First-principles data

MACE-MPA-0 (machine-learned potential) predicts that KRbCu2O3 (space group #166) (remark: without LO-TO splitting) has a highest Γ-point phonon frequency of 712 cm-1.